First-principles data

Formula; Space group; experiment; Theory; Remark; Enthalpy of formation [eV per atom]
Ga₆N₃AsP₂; P31m; -; GGA-PBE; doubtful: it includes the strain energy of another functional's geometry; -0.11
SnPdAg₂; Pm; -; PBE+SOC; doubtful: it includes the strain energy of another functional's geometry; -0.16
PtMnGeSi; P2₁; -; GGA-PBE; -; -0.26
Ti3W3Al2C4; P-3m1; -; PET-MAD-S 1.6 (machine-learned potential); -; -0.53
BiPO4; Cmmm; BiPO4 (monoclinic, P21/c): formation enthalpy = -1173 kJ/mol; GGA-PBEsol; -; -1.41
Rh₉Gd₂B₄C₂; P6/mmm; -; PBE+U; -; -0.41
rocksalt GeSe; Fm3̄m; GeSe (Pnma): formation enthalpy = -50.3 kJ/mol (298.15 K); GGA-PBEsol; -; -0.25
W₃HfC₄; P4̄3m; -; RPBE; doubtful: it includes the strain energy of another functional's geometry; 0.20
BaCa2PbO; P4/mmm; -; r2SCAN meta-GGA; doubtful: it includes the strain energy of another functional's geometry; -1.60
Ga₃InO₆; Cm; -; SCAN; doubtful: it includes the strain energy of another functional's geometry; -1.94
Mo₅W; P2/m; -; PET-OMAD-S (machine-learned potential); -; 0.00
HfMo2N3; P-3m1; -; PET-OMat-S (machine-learned potential); -; -0.70